rev-vdW-DF2 gives the reaction PH* → H* + P* on Mo(110) (remark: not checked against measurements) a ΔE_rxn (species adsorbed separately) of -0.76 eV.

rev-vdW-DF2//r2SCAN+rVV10 predicts that the reaction SiCl4 → SiCl3* + Cl* (dissociative adsorption) on clean (0001) surface of Ru (1.01 nm² surface cell) (remark: not checked against measurements; other bonds change too) has an energy change on going from the separated reactants to the product of -3.06 eV.